DFT results

gallium(III) phosphide (GaP), Al atom occupying a Ga lattice site
functional: r2SCAN meta-GGA
net atomic charge of Al from Bader analysis, defect charge state 0: 2.22 e

loss of H⁺ from gas-phase NH₂OH⁺ leaving neutral H₂NO, parent molecule: hydroxylamine
functional: ωB97M-V//ωB97X-D3(BJ)
remark: not checked against measurements
0 K dissociation energy: 7.54 eV

Mo Σ5 (001) twist GB (bcc) with C, 0.99 nm² per solute atom
functional: r2SCAN meta-GGA
remark: not checked against measurements
E_seg^FS of an interstitial solute from bulk Mo, solute kept at its as-cleaved position (negative = bound): -2.74 eV

single Ga atom on suspended single-layer 1T-SnS₂ with one V_S in the top face
functional: HSE06+rVV10 on r²SCAN+rVV10 geometries
remark: not checked against measurements
penetration barrier through the sheet from the most stable site: 1.58 eV